Computed values

HISS gives a 2D sheet of SnGeS2Se2 (P21/m) (thickness of 3 layers) a calculated band gap of 1.32 eV.
TASK gives the (001) surface of CdAs2 (cadmium diarsenide) (P41212) (slab thickness = 20.6 Å) a calculated band gap of 1.72 eV. As measured, bulk CdAs2 (tetragonal, I4122) has a band gap of 1.0 eV.
HISS gives Bi2Mg2Ba (I4/mmm) a calculated smallest direct gap of 1.018 eV and a hole mass (harmonic mean over directions) of 0.175 m_e.
r²SCAN gives Ag_Au (next to 2 Au, 2 In and 6 Ni) in InAu2Ni2 (C2/c) (1 out of 12) a density of states within about 0.4 eV of the Fermi level of 0.611 states/eV per atom.
BEEF-vdW predicts that the (010) surface of Cu2Ba3O5 (Immm) (slab thickness = 6.1 Å) (remark: doubtful: it includes the strain energy of another functional's geometry) has a surface energy of 0.70 J/m².
r²SCAN predicts that the (11-20) surface of ZrTiB4 (P6/mmm) (9.3 Å film) has a work function of 4.21 eV.
r²SCAN gives FeCo4Al3 (P4/mmm) a transverse speed of sound in a polycrystal of 4.356 km/s and an elastic Debye temperature of 638.0 K.
GGA-PBEsol gives neutral V_Cd (site 3 of 3) in Zn4Cd3S4Se3 (R3m) (42-atom cell, μ_i = μ_i(pure element)) a formation energy of 3.42 eV.
PET-MAD-S 1.6 (machine-learned potential) predicts that neutral Al_Mo in Al3MoTi4 (P4/mmm) (32-atom cell, μ_i = μ_i(pure element)) (remark: doubtful: it relaxed to a cell whose proportions differ from the given one's by over 8%) has a formation energy of 0.52 eV.
r²SCAN+rVV10 gives neutral V_Cr in CrTa2C3 (P-3m1) (48-atom cell, μ_i = μ_i(pure element)) (remark: doubtful: it includes the strain energy of another functional's geometry) a formation energy of 4.05 eV.
HSE06 predicts that the (0001) surface of Cu3Pt (P63/mmc) (slab thickness = 8.4 Å) (remark: doubtful: it includes the strain energy of another functional's geometry) has a surface energy of 1.38 J/m².
GGA-PBEsol gives the (001) surface of FeSeS (P213) (slab thickness = 11.0 Å) an ionization potential of 4.93 eV.
evGW0@r²SCAN predicts that Zr substituting for Mg in MgC2 (P42/mnm) (1 in 16) has a calculated widest gap near the Fermi level of 2.499 eV and a calculated gap between filled and empty levels of 1.473 eV.
TM gives Sc_Zr (next to 6 S) in Zr3S3Se2Te (P3m1) (1 out of 12) a density of states within about 0.4 eV of the Fermi level of 0.209 states/eV per atom.
SevenNet-0 (machine-learned potential) predicts that Al3Ga3Zn2 (Immm) has a formation energy of 0.04 eV per atom.
mBEEF gives a neutral Ga-on-Sc antisite in Sc6Ga2O (Fm-3m) (36-atom cell) a density of states within about 0.4 eV of the Fermi level of 0.930 states/eV per atom.
BEEF-vdW gives Sn2ZnFeO6 (R3) a density of states within about 0.4 eV of the Fermi level of 0.309 states/eV per atom, a spin polarisation near the Fermi level of -95.42 % and a largest spin moment on one atom of 3.634 μB.
optB88-vdW predicts that Bi substituting for Al in B2 PdAl (Pm-3m) (1 in 16) (remark: doubtful: it includes the strain energy of another functional's geometry) has a substitution energy of 2.54 eV.
mTASK gives Ta_Hf (site 4 of 4) in ZrHf4S2Se8 (P3m1) (1 out of 12) (remark: doubtful) a net spin moment of the cell of 0.968 μB and a largest spin moment on one atom of 0.599 μB.
r²SCAN+rVV10 gives TaZr2HfSe8 (P2/m) a density of states within about 0.4 eV of the Fermi level of 0.290 states/eV per atom.
HSE06 predicts that the (110) surface of FeAs4 (C2/m) (slab thickness = 10.5 Å) has an electron affinity of 4.58 eV.
r²SCAN+D4 predicts that Cd_Zn in ZnMg3O4 (Imm2) (1 out of 4) has a substitution energy of 1.36 eV.
r²SCAN+rVV10 gives In_Zn in ZnSc4MgO8 (R3m) (1 out of 4) a net spin moment of the cell of 1 μB and a largest spin moment on one atom of 0.164 μB.
r²SCAN+rVV10 gives Au_Ge in post-perovskite magnesium metagermanate (Cmcm) (1 out of 6) a net spin moment of the cell of 1 μB and a largest spin moment on one atom of 0.392 μB.